Calculated properties

According to LAK with a full core hole on r2SCAN geometries, an O atom (neighbours Ga at 1.86 Å (which has 4 O), In at 2.14 Å (5 O), In at 2.17 Å (5 O); 2.06 Å from the defect) at an O vacancy (charge +2; the missing O was bonded to 3 In; nearest metals In at 2.0 Å, In at 2.3 Å, In at 2.4 Å, Ga at 3.1 Å and Ga at 3.4 Å) in a-In–Ga–Zn–O with cation ratio In:Ga:Zn = 3:2:1 (1 eV smearing, energy calibration from the experimental ZnO peak position) (remark: not checked against measurements; a learned potential made the glass) has an O K-edge XANES peak height (absolute cross section, peak 1 of 3) of 0.97 Mb, a X-ray absorption cross-section σ at the 2nd of 3 O K-edge peaks of 0.61 Mb and a peak absorption cross section σ_peak at the oxygen K edge (3rd peak out of 3) of 0.41 Mb. According to LAK with a full core hole on r2SCAN geometries, an O atom (neighbours Ga at 1.85 Å (which has 4 O), Zn at 1.93 Å (4 O), Zn at 2.09 Å (3 O), Zn at 2.13 Å (3 O); 3.22 Å from the defect) at an O vacancy (charge 0; the missing O was bonded to 1 Ga and 3 Zn; nearest metals Zn at 1.5 Å, Zn at 1.6 Å, Zn at 1.9 Å, Ga at 1.9 Å and Zn at 3.7 Å) in a-Ga-Zn-O (cation ratio Ga:Zn = 1:1) (1 eV smearing, energy calibration from the experimental ZnO peak position) (remark: not checked against measurements; a learned potential made the glass) has an O K-edge XANES peak height (absolute cross section, peak 1 of 3) of 0.84 Mb, a X-ray absorption cross-section σ at the 2nd of 3 O K-edge peaks of 1.08 Mb and a peak absorption cross section σ_peak at the oxygen K edge (3rd peak out of 3) of 0.52 Mb. According to r2SCAN with a full core hole, the mean spectrum of 8 random O atoms in a-In–Ga–Zn–O with cation ratio In:Ga:Zn = 2:3:1 (pristine, quenched model 6, 1 eV broadening, energies calibrated against the measured ZnO peak) (remark: not checked against measurements; a learned potential made the glass) has an O K-edge peak absorption cross section (single peak) of 1.06 Mb. According to r2SCAN with a full core hole, an O atom (neighbours Zn at 1.96 Å (which has 4 O), Zn at 2.00 Å (4 O), In at 2.13 Å (5 O), In at 2.19 Å (5 O)) in a-In–Ga–Zn–O with cation ratio In:Ga:Zn = 1:1:4 (pristine, quenched model 5, 1 eV broadening, energies calibrated against the measured ZnO peak) (remark: not checked against measurements; a learned potential made the glass) has an O K-edge XANES peak height (absolute cross section, peak 1 of 3) of 0.82 Mb, a X-ray absorption cross-section σ at the 2nd of 3 O K-edge peaks of 0.91 Mb and a peak absorption cross section σ_peak at the oxygen K edge (3rd peak out of 3) of 0.32 Mb. At the LAK with a full core hole on r2SCAN geometries level, an O atom (neighbours Ga at 1.87 Å (which has 4 O), Ga at 1.88 Å (4 O), In at 2.21 Å (5 O)) in a-InGaZnO4 model prepared by cooling at 3 K/ps (pristine, quenched model 6, 1 eV broadening, energies calibrated against the measured ZnO peak) (remark: not checked against measurements; a learned potential made the glass) shows an O K-edge XANES peak height (absolute cross section, peak 1 of 3) of 0.91 Mb, a X-ray absorption cross-section σ at the 2nd of 3 O K-edge peaks of 0.85 Mb and a peak absorption cross section σ_peak at the oxygen K edge (3rd peak out of 3) of 1.05 Mb. At the r2SCAN with a full core hole level, an O atom (neighbours Ga at 1.84 Å (which has 4 O), Ga at 1.90 Å (5 O), Ga at 2.05 Å (5 O)) in amorphous Ga-Zn oxide (Ga:Zn = 5:1) (defect-free, quenched sample 8, 1 eV broadening, energy scale calibrated to ZnO's measured peak) (remark: not checked against measurements; a learned potential made the glass) shows an O K-edge XANES peak height (absolute cross section, peak 1 of 3) of 1.04 Mb, a X-ray absorption cross-section σ at the 2nd of 3 O K-edge peaks of 0.87 Mb and a peak absorption cross section σ_peak at the oxygen K edge (3rd peak out of 3) of 0.34 Mb. According to r2SCAN with a full core hole, an O atom (neighbours Ga at 1.92 Å (which has 5 O), Zn at 1.93 Å (4 O), Zn at 1.94 Å (4 O)) in a-Ga-Zn-O (cation ratio Ga:Zn = 1:2) (pristine, quenched model 2, 1 eV broadening, energies calibrated against the measured ZnO peak) (remark: not checked against measurements; a learned potential made the glass) has an O K-edge XANES peak height (absolute cross section, peak 1 of 3) of 1.05 Mb, a X-ray absorption cross-section σ at the 2nd of 3 O K-edge peaks of 0.69 Mb and a peak absorption cross section σ_peak at the oxygen K edge (3rd peak out of 3) of 0.51 Mb. According to r2SCAN with half a core hole, an O atom (neighbours Zn at 1.87 Å (which has 3 O), Zn at 2.06 Å (4 O), In at 2.23 Å (5 O), In at 2.30 Å (5 O); 3.11 Å from the defect) at an O vacancy (charge +2; the missing O was bonded to 2 In and 2 Zn; nearest metals Zn at 2.3 Å, In at 2.3 Å, In at 2.4 Å, Zn at 2.9 Å and Zn at 3.2 Å) in a-In–Ga–Zn–O with cation ratio In:Ga:Zn = 1:1:2 (1 eV smearing, energy calibration from the experimental ZnO peak position) (remark: not checked against measurements; a learned potential made the glass; includes a lasting rearrangement of the glass) has an O K-edge XANES peak height (absolute cross section, peak 1 of 4) of 1.35 Mb, a X-ray absorption cross-section σ at the 2nd of 4 O K-edge peaks of 0.93 Mb, a peak absorption cross section σ_peak at the oxygen K edge (3rd peak out of 4) of 0.84 Mb and an O K-edge absorption cross section at the 4th of 4 peaks of 0.47 Mb. At the r2SCAN with half a core hole level, an O atom (neighbours Zn at 2.01 Å (which has 4 O), In at 2.14 Å (5 O), In at 2.14 Å (5 O), In at 2.37 Å (5 O)) in a-In–Ga–Zn–O with cation ratio In:Ga:Zn = 2:1:3 (pristine, quenched model 2, 1 eV broadening, energies calibrated against the measured ZnO peak) (remark: not checked against measurements; a learned potential made the glass) shows an O K-edge XANES peak height (absolute cross section, peak 1 of 2) of 1.22 Mb and a X-ray absorption cross-section σ at the 2nd of 2 O K-edge peaks of 1.00 Mb. At the r2SCAN with half a core hole level, an O atom (of a hydroxyl; neighbours In at 2.09 Å (which has 6 O), In at 2.19 Å (5 O); H at 0.976 Å; 0.98 Å from the defect) at interstitial H (charge +1; as a hydroxyl; nearest metals Zn at 2.5 Å, In at 2.6 Å, In at 2.6 Å, In at 3.3 Å and Zn at 3.4 Å) in amorphous In-Ga-Zn oxide (In:Ga:Zn = 4:1:1) (1 eV broadening, energy scale calibrated to ZnO's measured peak) (remark: not checked against measurements; a learned potential made the glass) shows an O K-edge XANES peak height (absolute cross section, peak 1 of 2) of 0.84 Mb and a X-ray absorption cross-section σ at the 2nd of 2 O K-edge peaks of 1.43 Mb. According to r2SCAN with a full core hole, an O atom (neighbours Zn at 1.87 Å (which has 3 O), Zn at 1.89 Å (4 O), Zn at 1.89 Å (4 O), Zn at 2.20 Å (5 O); 3.66 Å from the defect) at an O vacancy (charge +2; the missing O was bonded to 4 Zn; nearest metals Zn at 2.3 Å, Zn at 2.4 Å, Zn at 2.6 Å, Zn at 3.3 Å and Zn at 3.4 Å) in a-Ga-Zn-O (cation ratio Ga:Zn = 1:5) (1 eV smearing, energy calibration from the experimental ZnO peak position) (remark: not checked against measurements; a learned potential made the glass) has an O K-edge XANES peak height (absolute cross section, peak 1 of 4) of 0.98 Mb, a X-ray absorption cross-section σ at the 2nd of 4 O K-edge peaks of 0.81 Mb, a peak absorption cross section σ_peak at the oxygen K edge (3rd peak out of 4) of 0.62 Mb and an O K-edge absorption cross section at the 4th of 4 peaks of 0.49 Mb. According to r2SCAN with half a core hole, an O atom (neighbours Zn at 1.93 Å (which has 5 O), In at 2.12 Å (5 O), In at 2.14 Å (6 O), In at 2.36 Å (6 O)) in amorphous In-Ga-Zn oxide (In:Ga:Zn = 3:1:2) (defect-free, quenched sample 7, 1 eV broadening, energy scale calibrated to ZnO's measured peak) (remark: not checked against measurements; a learned potential made the glass) has an O K-edge XANES peak height (absolute cross section, peak 1 of 4) of 1.01 Mb, a X-ray absorption cross-section σ at the 2nd of 4 O K-edge peaks of 0.72 Mb, a peak absorption cross section σ_peak at the oxygen K edge (3rd peak out of 4) of 1.01 Mb and an O K-edge absorption cross section at the 4th of 4 peaks of 0.39 Mb. At the r2SCAN with half a core hole level, an O atom (neighbours Ga at 1.91 Å (which has 4 O), Zn at 2.02 Å (4 O), Zn at 2.15 Å (4 O), In at 2.18 Å (5 O); 2.38 Å from the defect) at an O vacancy (charge +2; the missing O was bonded to 1 In, 1 Ga and 2 Zn; nearest metals Ga at 2.1 Å, Zn at 2.4 Å, In at 2.6 Å, Zn at 2.8 Å and In at 3.1 Å) in a-In–Ga–Zn–O with cation ratio In:Ga:Zn = 2:1:2 (1 eV smearing, energy calibration from the experimental ZnO peak position) (remark: not checked against measurements; a learned potential made the glass; includes a lasting rearrangement of the glass) shows an O K-edge XANES peak height (absolute cross section, peak 1 of 4) of 1.14 Mb, a X-ray absorption cross-section σ at the 2nd of 4 O K-edge peaks of 1.08 Mb, a peak absorption cross section σ_peak at the oxygen K edge (3rd peak out of 4) of 0.61 Mb and an O K-edge absorption cross section at the 4th of 4 peaks of 0.51 Mb. At the r2SCAN with a full core hole level, an O atom (neighbours In at 2.03 Å (which has 5 O), In at 2.10 Å (6 O), In at 2.12 Å (6 O)) in a-In–Ga–Zn–O with cation ratio In:Ga:Zn = 2:1:1 (pristine, quenched model 6, 1 eV broadening, energies calibrated against the measured ZnO peak) (remark: not checked against measurements; a learned potential made the glass) shows an O K-edge XANES peak height (absolute cross section, peak 1 of 3) of 1.07 Mb, a X-ray absorption cross-section σ at the 2nd of 3 O K-edge peaks of 0.83 Mb and a peak absorption cross section σ_peak at the oxygen K edge (3rd peak out of 3) of 0.42 Mb. At the r2SCAN with half a core hole level, an O atom (neighbours Zn at 1.97 Å (which has 4 O), Zn at 2.01 Å (4 O), In at 2.15 Å (6 O), Zn at 2.20 Å (4 O); 3.18 Å from the defect) at an O vacancy (charge 0; the missing O was bonded to 2 In and 2 Zn; nearest metals In at 1.7 Å, Zn at 2.1 Å, Zn at 2.4 Å, In at 2.6 Å and Zn at 3.2 Å) in a-In-Zn-O (cation ratio In:Zn = 1:2) (1 eV smearing, energy calibration from the experimental ZnO peak position) (remark: not checked against measurements; a learned potential made the glass; it may ionize in a larger cell) shows an O K-edge XANES peak height (absolute cross section, peak 1 of 5) of 0.97 Mb, a X-ray absorption cross-section σ at the 2nd of 5 O K-edge peaks of 0.89 Mb, a peak absorption cross section σ_peak at the oxygen K edge (3rd peak out of 5) of 0.76 Mb, an O K-edge absorption cross section at the 4th of 5 peaks of 1.01 Mb and an O K-edge absorption cross section at the 5th of 5 peaks of 0.53 Mb. According to r2SCAN with half a core hole, an O atom (neighbours Ga at 1.86 Å (which has 5 O), Zn at 1.87 Å (4 O), Zn at 1.91 Å (4 O); 2.98 Å from the defect) at an O vacancy (charge +2; the missing O was bonded to 1 Ga and 3 Zn; nearest metals Zn at 1.7 Å, Ga at 2.3 Å, Ga at 2.6 Å, Zn at 2.8 Å and Zn at 2.8 Å) in amorphous In-Ga-Zn oxide (In:Ga:Zn = 1:3:6) (1 eV broadening, energy scale calibrated to ZnO's measured peak) (remark: not checked against measurements; a learned potential made the glass; includes a lasting rearrangement of the glass) has an O K-edge XANES peak height (absolute cross section, peak 1 of 3) of 1.05 Mb, a X-ray absorption cross-section σ at the 2nd of 3 O K-edge peaks of 0.77 Mb and a peak absorption cross section σ_peak at the oxygen K edge (3rd peak out of 3) of 0.77 Mb.